Calculated properties

Formula; Case; Method; Remark; Transition-state energy relative to the gas-phase molecule and pristine glass [eV]; Barrier height from the molecule's lowest-energy configuration adjacent to the bond [eV]
non-crystalline GeSe2; reaction Se-Se + H2S → Se-SH + H-Se of one molecule with one Se-Se bond, single Se–Se bond (2.34 Å) chosen for a low TS energy, attacked Se with 1 Se and 1 Ge neighbours, leaving Se with 1 Se and 1 Ge neighbours at an angle of 102° to the bond; r²SCAN+rVV10; "barely checked against measurements; a learned potential made the glass; other bonds change too; probably about 0.2 eV too low, to judge by coupled cluster on molecules"; 1.30; 1.53